DFT-r2SCAN predicts that chlorine substituting for oxygen in amorphous InGaZnO4 with a low density of 4.75 g/cm³ (where the host O had bonds of 1.83 Å to Ga, 2.00 Å to Zn and 2.06 Å to In) (remark: a learned potential made the glass; not checked against measurements; one site in one model) has a Fermi level, counted upwards from the conduction band minimum, at which the ion takes two electrons and parts into a neutral O vacancy and a distant ion (charge +1) of 0.24 eV.

ωB97M-V/SMD//B3LYP-D4 predicts that the intermediate species in Ge–Si bond rupture via F⁻ attack on GeH2F-SiH3 (a molecular model of SiGe) in aqueous medium (3 further explicit waters, etchant at 1 mol/L, direct path with no adduct; at this point: with the bond broken and a new group on the center) has a charge of the central Ge in Knizia's intrinsic atomic orbital scheme of 1.26 e, an IAO charge on the leaving Si of -0.27 e and a Ge–O Wiberg index for the newly created bond of 0.36.

harmonic transition-state theory on RPBE//rev-vdW-DF2 predicts that the reaction H2O* → OH* + H* on Ir(211) precovered with 14.6 F per nm² (1.09 nm² cell) (remark: the layer has a lower arrangement that the search missed; the barrier may be too high, as the path starts above the reactants' lowest state; the layer rearranges into a higher form than its reference, and a lower one may exist) has a decadic logarithm of the forward rate coefficient in s⁻¹ at 200 °C of -18.3, a decadic logarithm of the forward rate coefficient in s⁻¹ at 300 °C of -12.8, a decadic logarithm of the forward rate coefficient in s⁻¹ at 400 °C of -8.9 and a log10 of the probability of reaction per impinging gas molecule at 300 °C, provided the layer does not block it of -18.2.

DD-PBE0 on HSE06 geometries gives a nearest-neighbor Ga_{Si}–V_{Si} pair in zinc-blende Si0.5Ge0.5 (an ordered alloy, charge 0, spin 1/2, about C1 symmetry, nucleus: Si with 4 Ge at 2.39 to 2.41 Å, 2.4 Å from the atom with the most spin) a spin-up minus spin-down electron count in the atom's Voronoi cell of 0.042 electrons.

DFT-r2SCAN gives an O atom (neighbours In at 2.05 Å (which has 4 O), In at 2.09 Å (5 O), In at 2.10 Å (6 O); 2.91 Å from the defect) at an O vacancy (charge 0; the missing O was bonded to 4 In; nearest metals In at 1.9 Å, In at 2.1 Å, In at 2.3 Å, In at 2.8 Å and In at 3.9 Å) in In2O3 with an amorphous structure (remark: such values missed their lab check; a learned potential made the glass; the structure isn't a minimum in HSE06; it may ionize in a larger cell; the sign means little, as η is near 1) a C_Q(¹⁷O) of -4.45 MHz and a ηQ of 0.96.

HSE06-D3(BJ)//r2SCAN+rVV10 predicts that the ligand transfer F* + SnCl4 → Cl* + SnFCl3, which hands Cl to the added Zr atom (originally bonded to 6 F) on β-ZrF4(100) decorated with a single ZrF4 unit (1.54 nm² supercell) (remark: r2SCAN+rVV10 missed its lab check on barriers; a higher saddle may lie on the way; the saddle may be that of another motion) has an activation energy Ea, referenced to the adsorbed state of 0.16 eV, an apparent activation barrier relative to the separated reactants of -0.48 eV, a reverse reaction barrier with the products still adsorbed of 0.04 eV and an effective activation energy Ea,eff (largest uphill climb from any state to a later one, desorption included) of 1.28 eV.

PBE0-D3(BJ) on r2SCAN+rVV10 geometries predicts that one NH3 molecule in hydrogenated amorphous silicon carbonitride (SiCN:H) with 21% H (modelled as Si46N32C26H28) (at one cell's bottleneck, in a ring of 7 Si, 2 C and 5 N atoms, centred 1.33 Å from the nearest atom of the undisturbed glass, closest contact H to H 1.70 Å) (remark: not checked against measurements; the glass is a bond-switching model; bonds of the glass change; for the intact gas, which may also react with the glass; counted from a lower form of the glass; a lower path may be missing) has a bottleneck energy of the easiest permeation path through the glass, relative to the permeant in vacuum of 2.47 eV and a diffusion barrier (highest point on the lowest-barrier path through the glass, relative to the lowest-energy site) of 3.64 eV.

PBEsol on HSE06 geometries gives a nearest-neighbor Al_{Hf}–Al_{Zr} pair in ordered Hf0.5Zr0.5O2 (space group Pc) (polar orthorhombic phase, Hf and Zr in alternate (001) planes, charge -1, spin 1/2, about C1 symmetry, nucleus: Zr with 7 O at 2.01 to 2.40 Å, 2.4 Å from the atom with the most spin) (remark: this charge is never the stable one; the isotropic part lacks core polarization) an axial hyperfine parameter b of ⁹¹Zr (defined by A∥ = a + 2b) of -0.47 MHz.

DFT-HSE06 gives Zr on Se's site in free-standing monolayer 2H-WSe2 (remark: such sites, shapes and spins missed their lab check) a total magnetic moment (spin only) in charge state +1 of 1 μB, a nearest-neighbor Zr–W distance in charge state +1 of 2.69 angstrom, an atomic charge of Zr by Bader partitioning, total charge +1 of 1.34 e, a total magnetic moment (spin only) in charge state 0 of 0.0 μB, a nearest-neighbor Zr–W distance in charge state 0 of 2.73 angstrom and an atomic charge of Zr by Bader partitioning, total charge 0 of 1.27 e.

r2SCAN+rVV10 predicts that an O atom (bonded to N and Si of the surface; accepting an H bond from O) of adsorbed atomic O on β-Si3N4(0001) with 6.0 OH and 6.0 NH per nm² (coverage 0.67 per nm²) (remark: the surface is metastable, as it has a lower form; a bond of the surface opens) has an adsorbate–substrate bond distance d(O–N) of 1.44 angstrom, an adsorbate–substrate bond distance d(O–Si) of 1.66 angstrom, a hydrogen-bond distance to the H of the donor O–H group of 1.85 angstrom and a height above the topmost non-hydrogen atom of the adsorbate-free surface of -0.6 angstrom.

a mean-field microkinetic model on optB88-vdW//rev-vdW-DF2 (worse than guessing on published processes) gives three-step thermal ALD of Pt on the Pt(111) surface with sequential Pt(CH2CHCH2)2, O2 and NH3 exposures (doses: 10 Pa for 2 s then 100 Pa for 10 s then 100 Pa for 10 s, with 5 s purges) (remark: this model missed its lab check; the precursor already loosens a ligand as it lands; the model has no sink for the precursor's carbon, so any that stays limits growth; self-limited growth; growth that counts as self-limited may still rise with the dose) a net Pt GPC at 300 °C of 16 atoms/nm².

DFT-HSE06 gives Hf0.5Zr0.5O2 (polar orthorhombic Pca2₁) doped with Tb on 6.25% of the cation sublattice and charge-balanced by vacancies on 1.56% of O sites (fully relaxed, one Hf15Zr15Tb2O63 special quasirandom structure (SQS), single-domain, x_1 along the long axis and x_3 along P, with P referenced to fluorite) (remark: not checked against measurements) an elastic stiffness C44 of 88 GPa, an elastic stiffness C55 of 75 GPa and an elastic stiffness C66 of 113 GPa.

r2SCAN ΔSCF on r2SCAN+rVV10 geometries gives a C atom (bonded to 3 H and N; one of 2 alike) of intact adsorbed SiMe3(NMe2) on clean Ta(110) (adsorbed at a surface density of 0.81 × 10¹⁴ per cm²) (remark: its lab check passed, but had no case like this) an EB(C 1s) (EF = 0, calibrated to one experimental line) of 285.86 eV.

r2SCAN+rVV10 gives the reaction Cl* + H* → HCl(g) (recombinative desorption) at two bonded surface atoms (Ga-Cl and As-H) on otherwise clean GaAs(110) (1.35 nm² cell) (remark: this method missed its lab check on barriers) a ΔE‡ of 1.36 eV and a reverse activation barrier measured from the adsorbed final state of 0.37 eV.

optB88-vdW//rev-vdW-DF2 gives CH3OH* → CH2OH* + H* on Mo(110) precovered with 8.9 Cl/nm² (supercell area of 1.12 nm²) (remark: not checked against measurements; the layer rearranges into a higher form than its reference, and a lower one may exist) a reaction energy E_rxn, non-interacting separate adsorbates of 1.13 eV.

optB86b-vdW on r2SCAN geometries gives Re diffusion by exchange with a vacancy in Ni-Al compound Ni2Al3 (space group P-3m1) (at a Ni lattice site with a paired Ni vacancy, rich limits bounded by the pure elements or by spontaneously forming vacancies, no competing compounds included) (remark: the same calculation in r2SCAN missed its lab check; diffusion in real samples may be far faster) a Q with thermal equilibrium vacancies (Ni-rich limit) of 4.16 eV and a Q with thermal equilibrium vacancies (Al-rich limit) of 2.62 eV.

DFT-HSE06 predicts that a nearest-neighbor Ga_{Zr}–N_{O} pair in monoclinic zirconia (space group P2_1/c) (charge +3, spin 1/2, on the O site with 3 Zr at a mean 2.09 Å, about C1 symmetry, nucleus: Ga with 4 O at 1.86 to 1.97 Å and 1 N at 1.94 Å, part of the defect, 1.94 Å from the atom with the most spin) (remark: the isotropic part lacks core polarization) has a gallium-69 contact hyperfine constant of 99.0 MHz and a dipolar hyperfine coupling T(⁶⁹Ga) (A∥ = A_iso + 2T) of 11.4 MHz.

DFT-r2SCAN gives a Ti_{Mo} center in molybdenum monocarbide (MoC) (space group P-6m2) (rich limits from the elemental reference phases or the onset of spontaneous vacancy formation, neglecting secondary compound phases) (remark: not checked against measurements) a solution energy of Ti under Mo-rich conditions, relative to bulk Ti of -0.03 eV and a solution energy of Ti under C-rich conditions, relative to bulk Ti of -0.46 eV.

binary-encounter-Bethe (BEB) theory on G0W0 levels//ωB97X-D3(BJ) predicts that gaseous MeCN (name: acetonitrile) (remark: this method missed its lab check) has a peak electron-impact total ionization cross section (TICS) of 6.17 Å².

r2SCAN+rVV10 predicts that the reaction Si-N + H2S → Si-SH + H-N of one molecule with one Si-N bond in amorphous Si2N2O (at one 1.72 Å bond picked for a low transition state, with the attacked Si bonded to 1 O and 3 N, and the leaving N to 3 Si at angles of 87° and 122° to the bond) (remark: this method missed its lab check on reaction energies; a learned potential made the glass; the attacked bond doesn't fully break) has an E(product) − E(empty glass) − E(free molecule) of 0.76 eV.

HSE06 on r2SCAN geometries gives an O atom (bonded to 2 In and 1 Ga; 3.66 Å from the defect) at interstitial H (charge -1; as a hydroxyl; nearest metals Ga at 2.3 Å, In at 2.7 Å, In at 2.8 Å, In at 2.9 Å and In at 3.1 Å) in indium gallium oxide (amorphous, 3 In per 1 Ga) (remark: such values missed their lab check; a learned potential made the glass; metals trap two of the electrons, and in HSE06 such forms are almost never as stable as charge +1; includes a lasting rearrangement of the glass) a C_Q(¹⁷O) of 5.67 MHz.

DFT-HSE06 predicts that a nearest-neighbor Cl_{O}–Cl_{O} pair in α-alumina (space group R-3c) (lowest-energy configuration for each charge state) (remark: not checked against measurements) has a (0/+2) level relative to the valence band maximum of 7.10 eV, a rate of change with pressure of ET − EV for the (+2/0) level of 21 meV/GPa and a pressure coefficient of the (+2/0) transition level relative to the conduction band, as depth below the CBM of 30 meV/GPa.

BEEF-vdW on rev-vdW-DF2 geometries gives an ordered monolayer of the amine C18H39N (R-NH2 → RNH2*, R = octadecyl) on bare Ru(0001) (3.97 molecules per nm², 1 per cell) (remark: this kind of calculation missed its lab check; such changes were mostly too negative) a ΔWF upon coating of -2.69 eV.

r2SCAN+rVV10 gives a shorted MIM capacitor with a wurtzite Al0.67Sc0.33N(0001) dielectric and Pt(111) electrodes (8 cation planes thick, ordered alloy with zigzag chains of the rarer cation, fcc Pt strained to fit the film, single domain, with 1/3 O added for each outermost cation at its top interface, polarized away from the top interface) (remark: not checked against measurements) an average out-of-plane polar off-centering of cations relative to anions in the bulk of 0.50 angstrom.

ωB97M-V/C-PCM//B3LYP-D4 gives the aqueous-phase reaction of two molecules of HF with the low-k SiCOH model cluster Si(CH3)(OH)2–OSi(OH)3 that breaks the Si–O bond (3 more waters included explicitly, 1 mol dm⁻³ etchant with its components already associated, proceeds associatively) (remark: this method missed its lab check; the change with temperature is unreliable) a lg(k/s⁻¹) per bond from Eyring theory at 80 °C and c(preassociated etchant) = 1 mol/L of 0.5.

a collision-limit estimate on CCSD(T)//PBE0-D3(BJ) gives the gas-phase reaction VCl3(SMe) → VCl3 + SMe (remark: not checked against measurements; the program warned about an electronic state) a log₁₀ of the upper-bound high-pressure-limit rate coefficient in s⁻¹ at 200 °C of -7.2, a log₁₀ of the upper-bound high-pressure-limit rate coefficient in s⁻¹ at 300 °C of -2.7 and a log₁₀ of the upper-bound high-pressure-limit rate coefficient in s⁻¹ at 400 °C of 0.4.

RPBE on rescaled r2SCAN geometries gives a free-standing 0.95 nm diameter [001] nanowire of TiSi2 (space group Cmcm) (18 atoms per repeat, as Ti6Si12) (remark: this method missed its lab check on elements' work functions) a work function Φ of 4.13 eV.

HSE06 ΔSCF on r2SCAN+rVV10 geometries gives a surface Si atom (bonded to N and Si, and to 2 O of the adsorbate; 0.9 Å below the adsorbate-free surface's top heavy atom) beside reacted RuO4 (split into ORu (on Si) and 3 × O (on Si)) on Si(100)-(2×1):H,NH2 with one of each on every dimer and all NH2 along the same edge of the row (adsorbed at a surface density of 0.85 × 10¹⁴ per cm²) (remark: its lab check passed, but had no case like this; other products may be lower) a BE(Si 2p3/2) relative to E_vac of the surface prior to adsorption (single-line experimental calibration) of 105.50 eV and a ΔBE(Si 2p3/2) vs. the substrate peak of 2.15 eV.

optB88-vdW//rev-vdW-DF2 gives HCHO on η2-CuAl(001) with mixed Al/Cu termination (cell axes ordered b < c < a) (remark: the same calculation in rev-vdW-DF2 missed its lab check on binding energies) an adsorption Gibbs free energy ΔG_ads(T, p) at T = 200 °C and p = 10 Pa, harmonic approximation of -1.04 eV, an adsorption Gibbs free energy ΔG_ads(T, p) at T = 300 °C and p = 10 Pa, harmonic approximation of -0.78 eV and an adsorption Gibbs free energy ΔG_ads(T, p) at T = 400 °C and p = 10 Pa, harmonic approximation of -0.53 eV.

DFT-r2SCAN gives missing O atom near the interface of a GeO2 film on Ge(111) (within a-GeO2, 1.4 Å beyond interface 1, first shell of 2 Ge) (remark: one site in one model; not converged with the cell's size; the same calculation in HSE06 missed its lab check) a U_eff (q = +1) of -1.19 eV.

r2SCAN+rVV10 predicts that Ir_4 adsorbed on TMS-functionalized α-cristobalite SiO2(101) (2.4 O-TMS and 2.4 OH groups per nm²) (remark: this method missed its lab check; reactions weren't searched for, so a lower one may exist) has a ΔE (surface-bond-breaking vs lowest-energy intact configuration) of -2.78 eV.

rev-vdW-DF2 predicts that Mn on Mo's site beside an adatom of H in free-standing monolayer 2H-MoTe2 (remark: the same atoms are lower as another defect; its spin or shape changed in this method; not checked against measurements) has a pairing energy (energy cost of separating the pair) for neutral defects of 0.61 eV.